Calculated properties

CHGNet 0.3.0 (machine-learned potential) gives CaPt2AlSn [P4/nmm] a volume of 20.7 Å³ per atom.
DFT-LDA gives SnGeS2Se2 [Cm] ((100) in-plane biaxial strain of -1%) a theoretical smallest direct gap of 0.329 eV.